Computed values

According to HSE06, interstitial H in ZrSiO4 [I41/amd] (net spin 1 μB at charge 0 and 0 μB at charge -1, in a metastable form at charge 0) (remark: one charge is never the lowest (negative U); one vibration describes it poorly; such barriers missed their lab check, and real ones can be far lower) has a classical activation energy for electron capture at charge 0, from the CC diagram of 0.07 eV, a Marcus barrier for conduction-band electron capture by the 0 charge state of 0.10 eV, a classical hole-capture energy barrier from the crossing of the configuration-coordinate curves, initial charge -1 of 0.55 eV and a Marcus barrier for hole capture in charge state -1 of 0.16 eV.
At the HSE06 level, interstitial H near the interface of SiO2 on Si(001) (model 2) (7.0 Å into the Si from interface 2, bonded to 2 Si at charge +1, bonded to 1 Si at charge -1) (remark: one site in one model; shallow levels aren't counted; its depth differs with its charge) shows a thermodynamically stable charge state with the Fermi level at the Si valence band maximum of 1 e and a stable charge state at the Si CBM of -1 e.